DFT results

Compound & Symmetry & System & Functional & Remark & Result \\
\hline
vanadium molybdenum zirconium nitride (VMo5ZrN7) & R3m, no. 160 & - & PBEsol+DMFT & - & largest paramagnetic-state d-shell local moment at long times 0.712 μ_B; instantaneous d-shell moment (maximum over sites) 1.880 μ_B; mass enhancement factor 1.438 \\
manganese nickel gallium nitride (Mn2NiGaN) & P4/mmm, no. 123 & - & PBEsol+DMFT & - & largest paramagnetic-state d-shell local moment at long times 1.900 μ_B; instantaneous d-shell moment (maximum over sites) 2.606 μ_B \\
Mn-Cu-Hg compound MnCu4Hg5 & P4/mmm, no. 123 & (001) biaxial strain, ε = +1.2% & PBEsol+DMFT & - & largest paramagnetic-state d-shell local moment at long times 3.638 μ_B; instantaneous d-shell moment (maximum over sites) 3.728 μ_B \\
Cr-Au compound Cr3Au5 & Cmmm, no. 65 & at a pressure of 6 GPa & PBEsol+DMFT & not the ground state & largest paramagnetic-state d-shell local moment at long times 4.360 μ_B; instantaneous d-shell moment (maximum over sites) 4.441 μ_B \\